CaF2-type nickel disilicide (111) surface, film 15.6 angstroms in thickness
functional: PBEsol
electronic DOS g(EF): 0.339 states/eV per atom

TiSnSe4 [P2/m, No. 10], sheet, 2 ML
functional: PBE+D3(BJ)
remark: doubtful
electronic DOS g(EF): 0.218 states/eV per atom

CaZrSi2 [Amm2, No. 38]
functional: PBEsol
electronic DOS g(EF): 0.470 states/eV per atom
average Fermi velocity: 4.147 10⁵ m/s

RuCo2 (0001) surface [P-3m1, No. 164], film 6.1 angstroms in thickness
functional: LDA
remark: not the ground state
electronic DOS g(EF): 1.298 states/eV per atom
degree of spin polarisation around EF: -21.53 %
maximum atom-resolved spin moment: 1.159 Bohr magnetons

indium, (111) film, around 9 angstroms thick, outermost indium swapped out for antimony
functional: PBE
remark: doubtful
electronic DOS g(EF): 0.392 states/eV per atom

BaSnGe2 [Cmcm, No. 63]
functional: revPBE+D3(BJ)
remark: doubtful
electronic DOS g(EF): 0.339 states/eV per atom

YAl2Si2 (11-20) surface [P-3m1, No. 164], film 4.2 angstroms in thickness
functional: PBEsol
remark: doubtful
electronic DOS g(EF): 0.417 states/eV per atom

MoN, (11-20) film, about 7 Å thick, with Ti for the outermost Mo
functional: PBE
electronic DOS g(EF): 0.422 states/eV per atom
degree of spin polarisation around EF: 45.32 %
maximum atom-resolved spin moment: 0.271 Bohr magnetons

lutetium monosulfide (10-10) surface [P6_3/mmc, No. 194], film 12.5 angstroms in thickness
functional: BLYP
electronic DOS g(EF): 0.776 states/eV per atom

TiSnS2Se2 [Pm, No. 6]
functional: LDA
electronic DOS g(EF): 0.218 states/eV per atom

PtNiGe2 (100) surface [Pmn2_1, No. 31], film 7.3 angstroms in thickness
functional: optB88-vdW
electronic DOS g(EF): 0.468 states/eV per atom

cobalt, (111) film, ≈10-Å-thick layer
functional: LDA
electronic DOS g(EF): 1.417 states/eV per atom
degree of spin polarisation around EF: -78.85 %
maximum atom-resolved spin moment: 1.684 Bohr magnetons

alpha-molybdenum disilicide (110) surface [I4/mmm, No. 139], film 13.5 angstroms in thickness
functional: PBE
electronic DOS g(EF): 0.310 states/eV per atom

TaTiSi2, (010) film, around 10 Å in thickness, indices relative to the ordered structure's axes
functional: PBEsol
electronic DOS g(EF): 0.515 states/eV per atom

VCoCu (010) surface [Imm2, No. 44], film 3.5 angstroms in thickness
functional: PBEsol
electronic DOS g(EF): 1.275 states/eV per atom

silver
functional: LDA
electronic DOS g(EF): 0.264 states/eV per atom
average Fermi velocity: 14.22 10⁵ m/s

NbSiC2 (11-20) surface [R3m, No. 160], film 9.6 angstroms in thickness
functional: PBE
electronic DOS g(EF): 0.292 states/eV per atom

WCu (010) surface [Cmme, No. 67], film 8.2 angstroms in thickness
functional: PBE
remark: doubtful
electronic DOS g(EF): 0.683 states/eV per atom

TaMoSe4 [Cm, No. 8]
functional: PBE
electronic DOS g(EF): 0.534 states/eV per atom

CoB [Pnma]
functional: r2SCAN
electronic DOS g(EF): 0.116 states/eV per atom

NiCr2Te4 [C2/m, No. 12]
functional: WC
electronic DOS g(EF): 0.646 states/eV per atom
degree of spin polarisation around EF: 7.70 %
maximum atom-resolved spin moment: 3.218 Bohr magnetons

tantalum diselenide [P6_3/mmc, No. 194]
functional: PBE
electronic DOS g(EF): 0.911 states/eV per atom

LiAg3 (10-10) surface [P6_3/mmc, No. 194], film 9.8 angstroms in thickness
functional: r2SCAN
remark: doubtful
electronic DOS g(EF): 0.275 states/eV per atom

hexagonal Ag2O [P-3m1], (10-11) surface, 12.1 Å film
functional: PBE
electronic DOS g(EF): 0.699 states/eV per atom

PdAg2, (001) film, around 9 Å thick, {110} surface in the parent cubic setting, substitutional Li on the outermost Ag sites
functional: LDA
electronic DOS g(EF): 0.255 states/eV per atom

W2Re, (001) film, around 13 Å thick, {110} surface in the parent cubic setting, substitutional V on the outermost W sites
functional: LDA
electronic DOS g(EF): 0.857 states/eV per atom

Mn2GaAl (110) surface [Pmmm, No. 47], film 13.0 angstroms in thickness
functional: WC
remark: doubtful
electronic DOS g(EF): 0.658 states/eV per atom
degree of spin polarisation around EF: -46.42 %

B1 hafnium carbide (110) surface, film 9.7 angstroms in thickness
functional: PBE
remark: doubtful
electronic DOS g(EF): 0.324 states/eV per atom

CdIn3 (0001) surface [P6_3/mmc, No. 194], film 10.8 angstroms in thickness
functional: PBEsol
remark: doubtful
electronic DOS g(EF): 0.411 states/eV per atom

CdIn (010) surface [Cmmm, No. 65], film 18.9 angstroms in thickness
functional: revPBE
remark: doubtful
electronic DOS g(EF): 0.429 states/eV per atom

indium phosphide [P4/nmm, No. 129]
functional: LDA
remark: doubtful
electronic DOS g(EF): 0.260 states/eV per atom

rock-salt TiN [Fm-3m], (110) surface, 8.9 Å film
functional: r2SCAN
electronic DOS g(EF): 0.369 states/eV per atom